| crystal | case | functional | remark | formation energy E_form at the metal electrode's Fermi level (chemical potentials from dhcp La and hcp Hf) [eV] |
|---|---|---|---|---|
| La_Hf in the TiN(111)/m-HfO₂(001)/TiN(111) stack | 2.7 Å from the outer electrode plane, interface 1, nearest neighbours 6 O, 6.3×10¹³ per cm² | LAK | one site in one model; not checked against measurements | 0.21 |